Computed values

Calculations on AuBaGe2Pt (I-4m2) with HSE03+SOC yield a calculated band gap of 0.00 eV.